Within r2SCAN meta-GGA, an O–Mg defect pair (O_{i}–Mg_{Si}) in 4H-SiC (P6_3mc) (charge-state-specific ground-state geometry) (remark: not checked against measurements) is found to have a charge-state transition level (2−/−) referenced to the VBM of 2.00 eV, a d(ET − EV)/dp, -1/-2 level of 4 meV/GPa and a d[EC − ε(-1/-2)]/dP of -2 meV/GPa.